Simulation summary

Calculations on Si–O bond cleavage in Si(OH)F$_2$-OSiH$_3$ (a cluster model of SiO$_2$) by H$_3$PO$_4$ in aqueous solution (explicit solvation by 4 further H2O, 1 mol dm⁻³ etchant, by an associative mechanism) with ωB97M-V/C-PCM//B3LYP-D4 (remark: this method missed its lab check; in ωB97M-V/SMD it lies below a neighboring minimum, so is no barrier from that side) yield a relative free energy of the second transition structure (H transfer) at 25 °C, with the sum of the isolated reactants set to zero of 43.4 kJ mol⁻¹.
Calculations on hydrolysis of the Si–O bond in the SiO$_2$ cluster model Si(OSiH$_3$)(OH)$_2$-OH by H2O in aqueous solution (in neat water with 3 additional explicit waters, associative route) with PBE0-D3(BJ)/SMD//B3LYP-D4 (remark: this method missed its lab check; in ωB97M-V/SMD it lies below a neighboring minimum, so is no barrier from that side) yield a Gibbs free energy of TS2 (2 H transfers) relative to the separated reactants at 25 °C of 74.5 kJ mol⁻¹ and a TS3 Gibbs energy vs. free reactants (2 H transfers, 25 °C) of 76.2 kJ mol⁻¹.
With ωB97M-V/C-PCM//B3LYP-D4, we obtain for aqueous-phase V–O bond scission by HF + H$_3$O⁺ in the V$_2$O$_5$ model cluster VO(OH)$_2$-OVO(OH)$_2$ (extra explicit H2O: 3, etchant: 1 mol/L, preassociated, pathway: metal binds incoming ligand first) (remark: this method missed its lab check; no saddle was found, so a constrained structure stands in for it; a structure keeps a stray imaginary mode; includes the metal's uptake of water; the metal may hold too few waters; forms with a further bridge, which can be much lower, were left out) a relative free energy of TS2 at 25 °C (V-O cleavage, separated reactants taken as zero) of 36.2 kJ mol⁻¹.
With ωB97M-V/SMD//B3LYP-D4, we obtain for the aqueous cleavage of the Ge-Si bond of Ge(OH)2-Si on an edge of a ten-atom cage cut from silicon and capped with H, as on a (100) face, with Si elsewhere (a cluster model of SiGe) by F⁻ (explicit solvation by 3 further H2O, 1 mol dm⁻³ etchant, by an associative mechanism) (remark: this method missed its lab check; no saddle was found, so a constrained structure stands in for it) a relative free energy of TS2 at 25 °C (Ge-Si cleavage, separated reactants taken as zero) of 94.6 kJ mol⁻¹.
Calculations on the aqueous cleavage of the Si-Ge bond of SiH2-Ge on an edge of a ten-atom cage cut from silicon and capped with H, as on a (100) face, with Si elsewhere (a cluster model of SiGe) by HF2⁻ (explicit solvation by 3 further H2O, 1 mol dm⁻³ etchant, by an associative mechanism) with ωB97M-V/SMD//B3LYP-D4 (remark: this method missed its lab check; no saddle was found, so a constrained structure stands in for it) yield a relative free energy of TS2 at 25 °C (Si-Ge cleavage, separated reactants taken as zero) of 70.1 kJ mol⁻¹.
Calculations on cleavage of Hf-O in Hf(OH)$_3$-OY(OH)$_2$(H$_2$O) (cluster model for doped/mixed HfO$_2$) by HF, in water (microsolvated by 3 extra waters, 1 mol/L etchant, metal binds the entering ligand first) with ωB97M-V/C-PCM//B3LYP-D4 (remark: this method missed its lab check; includes the metal's uptake of water; the metal may hold too few waters; forms with a further bridge, which can be much lower, were left out) yield a G$_{rel}$ of transition state 2 (H transfer and Hf–O bond rupture, 25 °C, zero at the isolated reactants) of -145.6 kJ mol⁻¹.
Calculations on the aqueous cleavage of the Hf-N bond of Hf(NH2)3-NHHf(NH2)3 (a cluster model of a nitrogen-rich nitride of Hf) by HF2⁻ (microsolvated by 3 extra waters, 1 mol/L etchant, metal binds the entering ligand first) with r2SCAN-D4/SMD//B3LYP-D4 (remark: this method missed its lab check; includes the metal's uptake of water; the metal may hold too few waters; forms with a further bridge, which can be much lower, were left out) yield a relative free energy of the second transition structure (H transfer) at 25 °C, with the sum of the isolated reactants set to zero of -388.8 kJ mol⁻¹ and a relative Gibbs energy of the third transition state (Hf-F bond formation, 25 °C, separated reactants = 0) of -361.6 kJ mol⁻¹.
With PBE0-D3(BJ)/SMD//B3LYP-D4, we obtain for Si–Ge bond cleavage in Si(GeH$_3$)$_2$(OH)-GeH$_3$ (SiGe cluster model) by OH⁻ and N(CH$_3$)$_4$⁺ in aqueous solution (associative reaction path, 1 M etchant as a preformed complex, 3 added explicit waters) (remark: this method missed its lab check; in ωB97M-V/SMD it lies below a neighboring minimum, so is no barrier from that side; the vibrations don't confirm a saddle) a relative free energy of TS2 at 25 °C (Si-Ge cleavage, separated reactants taken as zero) of 5.6 kJ mol⁻¹.